DFT results

harmonic transition-state theory on rev-vdW-DF2 predicts that MoBr$_{4}$* → MoBr$_{3}$* + Br* on Mo(110) already carrying 10.7 × 10¹⁴ H adatoms/cm² (slab area 1.12 × 10⁻¹⁴ cm² per cell) (remark: this method missed its lab check on clean surfaces' barriers; any barrier to entering the layer is left out; may be too fast, as any rise to the separated fragments isn't counted) has a log₁₀ of the reaction probability per gas-surface collision at 300 °C, without blocking by the layer of 0.0.
harmonic transition-state theory on RPBE//rev-vdW-DF2 gives the reaction Rh(C2H4)2(Cp)* → Rh(C2H4)2* + (Cp)* on Rh(111) precovered with 5.1 H per nm² (slab area 1.57 × 10⁻¹⁴ cm² per cell) (remark: the path may rise further; any barrier to entering the layer is left out; only an estimate, as no saddle converged; may be too fast, as any rise to the separated fragments isn't counted) a log₁₀ of the reaction probability per gas-surface collision at 300 °C, without blocking by the layer of -16.5.